First-principles data

Within DFT (PBEsol), Ag₄AlGa (Pmc2₁) is found to have a formation energy of -0.08 eV/atom.
Ta4ZnTlC2 (P-6m2) was studied in DFT (r2SCAN), where its formation energy equals -0.38 eV/atom.
CdPb₂SnS₄ (C2/m) was studied in DFT (r2SCAN), where its formation energy equals -0.62 eV/atom.
Within PET-OMat-S (machine-learned potential), In₂Al₂As₃Sb (R3m) is found to have a formation energy of -0.24 eV/atom.
Within MS2, δ-K₃AlF₆ (initial space group: Immm) (remark: doubtful: it includes the strain energy of another functional's geometry) is found to have a formation energy of -3.09 eV/atom. Measurements on K3AlF6 (tetragonal, I41/a) find a formation enthalpy of -3326.3 kJ/mol, or -3.4475 eV/atom (298 K).
Within MACE-MPA-0 (machine-learned potential), Ca4BiSe2Cl (I4/mmm) is found to have a formation energy of -1.71 eV/atom.
CoSi₂ (I4/mcm) was studied in DFT (r2SCAN), where its formation energy equals -0.22 eV/atom. Experimentally, CoSi2 (Fm-3m) has a formation enthalpy of -24.6 kcal/mol (298 K).
Nb2MoPt (P4/mmm) was studied in MACE-MPA-0 (machine-learned potential), where its formation energy equals -0.30 eV/atom.